{"formula": "Ta2NbRu2Cu", "sg": "P4mm", "xc": "BEEF-vdW", "near-Fermi-level density of states (DOS, window half-width ≈ 0.2 eV) [states/eV per atom]": 0.770}
{"formula": "NaOsO3", "sg": "Pnma", "case": "(100) surface, 8.0 Å film", "xc": "vdW-DF-cx", "remark": "doubtful: it includes the strain energy of another functional's geometry", "specific surface energy [J m-2]": 1.41}
{"formula": "BaMg3La2", "sg": "P4/mmm", "case": "(101) surface, 11.4 Å film", "xc": "r²SCAN", "near-Fermi-level density of states (DOS, window half-width ≈ 0.2 eV) [states/eV per atom]": 1.155}
{"formula": "FeCoPt4Ni2(100)", "sg": "I4/mmm", "case": "5.7 Å film", "xc": "HSE06", "workfunction [eV]": 4.82}
{"formula": "ordered Ta0.25Nb0.75Co2", "sg": "P3m1", "xc": "r²SCAN", "lattice parameter a [Å]": 4.787, "c-axis lattice parameter [Å]": 7.886}
{"formula": "Fischer's salt (K3CoN6O12)", "case": "neutral O vacancy, 44-atom cell, from the pure elements", "xc": "PBEsol", "formation energy E_f [eV]": 2.18}
{"formula": "Mo3VTe8", "sg": "Pmm2", "case": "Sb replacing Te (site 2 of 4), 1 in 16", "xc": "PBEsol+DMFT", "largest long-lived d-shell local moment in the paramagnetic state [μ_B]": 0.572, "largest instantaneous d-shell magnetic moment [μ_B]": 1.994}
{"formula": "Zr2Ta2MoC5", "sg": "C2/m", "case": "neutral C vacancy (next to 6 Ta), 30-atom cell, from the pure elements", "xc": "r²SCAN", "formation energy E_f [eV]": 0.56}